Simulation summary

transition-state theory on ωB97M-V//r²SCAN+rVV10 predicts that the reaction Ge-H* + AsH3 → Ge-AsH2* + H2 on dimerized Ge(100)-(2×1) surface saturated with one H atom per dimer atom (1.28 nm² cell, gas at 10 Pa) (remark: r2SCAN+rVV10 missed its lab check on sticking probabilities; a lower path may exist) has a k_B T² d ln k/dT for the reaction from the adsorbed state at 250 °C of 2.34 eV, a log10(k/s⁻¹) from the adsorbed state at 250 °C of -10.4, a common logarithm of the rate coefficient for the reverse process (per second) at 250 °C of -14.0 and a log10 of the reaction probability at 250 °C of -22.9.
transition-state theory on r²SCAN+rVV10 gives the reaction O-H* + MoO2(acac)2 → O-MoO2(acac)* + Hacac (MoO2(acac)2 = bis(acetylacetonato)dioxomolybdenum) at a full inhibitor layer of acetylacetone (enol) (bound by Hacac + OH* → C5H7O2* + H2O; 3.6 per nm²), less one molecule per cell, on OH-terminated amorphous Al₂O₃ (7.2 OH nm⁻²) (1.11 nm² cell, gas at 10 Pa) (remark: not checked against measurements; from a constrained structure, not a true saddle; one patch of a glass that a learned potential made; the inhibitors move aside, over an unknown barrier; the slab has a lower form; the top may be a constrained point on the way into the layer; with estimated vibrations) a common logarithm of the rate coefficient for the reverse process (per second) at 250 °C of 6.8 and a log10 of the reaction probability at 250 °C of -9.3.
HSE06-D3(BJ)//r²SCAN+rVV10 predicts that the reaction [C6H5O3P]H* + Ru(EtCp)2 → [C6H5O3P]Ru(EtCp)* + EtCpH (Ru(EtCp)2 = bis(ethylcyclopentadienyl)ruthenium) at a full inhibitor layer of phenylphosphonic acid (bound by PhPO3H2 + OH* → PC6H6O3* + H2O; 3.4 per nm²), less one molecule per cell, on OH-terminated amorphous SiO₂ (4.1 OH nm⁻²) (1.45 nm² cell) (remark: not checked against measurements; one patch of a glass that a learned potential made; the slab has a lower form) has a reaction energy to the adsorbed products, relative to the separated reactants of 0.63 eV.
r²SCAN+rVV10 predicts that the reaction Ru(C6H6)(chd·H)* + H2 → Ru(chd·H)(H2)* + C6H6 (with the co-reactant's H-H bond parted) on amorphous WO3 with 4.1 OH per nm² (a model of tungsten's native oxide), carrying the product of O-H* + Ru(C6H6)(chd) → O-Ru(C6H6)(chd·H)* (1.46 nm² cell) (remark: not checked against measurements; a higher saddle may lie on the way; a lower path may exist; an unconfirmed saddle; one patch of a glass that a learned potential made) has a barrier height measured from the adsorbed state of 0.47 eV and an E_TS − E(separated reactants) of 0.39 eV.
rev-vdW-DF2//r²SCAN+rVV10 predicts that methoxo(methyl)bis(methylcyclopentadienyl)hafnium adsorbed on amorphous HfO2 with 6.7 F per nm² (1.19 nm² cell) (remark: not checked against measurements; one patch of a glass that a learned potential made; the slab has a lower form) has a ΔE_ads for the molecularly adsorbed state (negative = stable) of -1.58 eV.
r²SCAN+rVV10 gives the reaction HfI4 → HfI3* + I* at a full inhibitor layer of butylphosphonic acid (bound by BuPO3H2 → PC4H10O3* + ½ H2; 5.4 per nm²) on bare Cu(111) (1.48 nm² cell) (remark: a surface atom is drawn up, over an unknown barrier; an inhibitor lifts off the surface, over an unknown barrier; an unconfirmed saddle; includes a rearrangement of the surface; the inhibitors move aside, over an unknown barrier) a Bader charge on the reacting Cu atom in the transition state of 0.77 e, a Bader charge on the reacting Hf atom in the transition state of 2.21 e and a Bader charge on the reacting I atom in the transition state of -0.68 e.
transition-state theory on optB88-vdW//r²SCAN+rVV10 predicts that the reaction [C4H9S]* + Ta(NtBu)(NMe2)3 → NMe2* + [C4H9S]Ta(NtBu)(NMe2)2 (Ta(NtBu)(NMe2)3 = (tert-butylimido)tris(dimethylamido)tantalum) at a full inhibitor layer of butanethiol (bound by BuSH → C4H9S* + ½ H2; 5.9 per nm²), less one molecule per cell, on bare (110) face of molybdenum (1.54 nm² cell, gas at 10 Pa) (remark: not checked against measurements; a structure isn't fully relaxed; a surface atom is drawn up, over an unknown barrier; from a constrained structure, not a true saddle; its electronic state is in doubt; with estimated vibrations) has a log10(k/s⁻¹) from the adsorbed state at 250 °C of -50.6.
transition-state theory on optB88-vdW//r²SCAN+rVV10 predicts that the reaction C6H11O* + H* → C6H12O at a full inhibitor layer of 3-hexyne (bound by hexyne + H* → C6H11*; 3.1 per nm²) on TiN(111), with a full layer of O in the places of the next N, and H on one O in three (1.62 nm² cell) (remark: r2SCAN+rVV10 missed its lab check on layers' densities and losses; the loss may only thin the layer) has a log10 of the net rate per site in s⁻¹ at 150 °C, ignoring competing reactions of -10.9, a log10 of the net rate per site in s⁻¹ at 250 °C, ignoring competing reactions of -5.1, a log10 of the net rate per site in s⁻¹ at 350 °C, ignoring competing reactions of -1.2 and a log10 of the net rate per site in s⁻¹ at 450 °C, ignoring competing reactions of 1.4.
transition-state theory on r²SCAN+rVV10 predicts that HfCl4 adsorbed on a full inhibitor layer of benzenethiol (bound by PhSH → C6H5S* + ½ H2; 1.9 per nm²), less one molecule per cell, on bare (0001) face of ruthenium (1.57 nm² cell) (remark: not checked against measurements; with estimated vibrations) has an Arrhenius activation energy E_a,des for desorption of the intact molecule, T = 250 °C of 2.91 eV, a log10 of the prefactor of molecular desorption in s⁻¹ at 250 °C of 17.6, a log10 of the molecular desorption rate constant in s⁻¹ at 150 °C of -17.1, a log10 of the molecular desorption rate constant in s⁻¹ at 250 °C of -10.4 and a log10 of the molecular desorption rate constant in s⁻¹ at 350 °C of -5.9.
transition-state theory on HSE06-D3(BJ)//r²SCAN+rVV10 gives the reaction Ru(C6H6)(chd·H)* + H2 → RuH(C6H6)* + chd·H2 on a-TiO₂ (4.1 OH/nm²) bearing O-Ru(C₆H₆)(chd·H)* formed by O-H* + Ru(C₆H₆)(chd) → O-Ru(C₆H₆)(chd·H)* (1.46 nm² cell, gas at 10 Pa) (remark: not checked against measurements; a lower path may exist; one patch of a glass that a learned potential made) a log10 of the net rate per site in s⁻¹ at 150 °C, ignoring competing reactions of -7.0, a log10 of the net rate per site in s⁻¹ at 250 °C, ignoring competing reactions of -4.7, a log10 of the net rate per site in s⁻¹ at 350 °C, ignoring competing reactions of -3.1 and a log10 of the net rate per site in s⁻¹ at 450 °C, ignoring competing reactions of -2.0.
rev-vdW-DF2//r²SCAN+rVV10 predicts that the reaction C6H11O* + H2O → C6H12O + OH* at a full inhibitor layer of 3-hexyne (bound by hexyne + H* → C6H11*; 2.7 per nm²) on amorphous MoO3 with 4.1 OH per nm² (a model of molybdenum's native oxide) (1.46 nm² cell) (remark: r2SCAN+rVV10 missed its lab check on layers' densities and losses; one patch of a glass that a learned potential made; the reference surface relaxed to a lower form) has a reaction energy to the adsorbed products, relative to the separated reactants of -0.12 eV, an overall reaction energy, separated reactants to separated products of 0.54 eV and a by-product desorption energy of 0.66 eV.
RPBE//r²SCAN+rVV10 gives the reaction RuCpEt(CO)2 → C9H9O2Ru* + H* (by C-H scission, on the surface's metal atoms; RuCpEt(CO)2 = dicarbonyl(cyclopentadienyl)(ethyl)ruthenium) on pristine cubic TaN(100), distorted (1.54 nm² cell) (remark: not checked against measurements; a structure isn't fully relaxed; its electronic state is in doubt; the ideal slab's distortion is peculiar to this cell) a reaction energy to the adsorbed products, relative to the separated reactants of -0.46 eV.